DFT results

LiSnSr (P63/mmc, no. 194) | PBEsol | D(E) averaged from about 0.4 eV below to about 0.4 eV above E_F: 0.228 states/eV per atom
silica (SiO2) (P21, no. 4) | HSE06@PBE | calculated largest energy gap near the Fermi level: 7.398 eV | calculated electronic gap between occupied and empty levels: 7.398 eV [experimental value: SiO2 (amorphous): band gap 8.8 eV (photoconductivity threshold taken as the gap)]
GaAlN2 (R3m), (11-20) surface, 7.9 Å film | rSCAN | valence band maximum below the vacuum level: 5.90 eV
Ca2AsCl (P3m1), S substituting for Cl, 1 in 9 | PBE+D3(BJ) | substitutional energy: 1.48 eV